compound  symmetry  system  functional  change in distance of the outermost H atoms from the slab midplane on relaxation [Å]
(-111) triclinic C24H26Cd2N4O10 surface  P-1, no. 2  H termination above 2 H  r2SCAN+rVV10  -0.76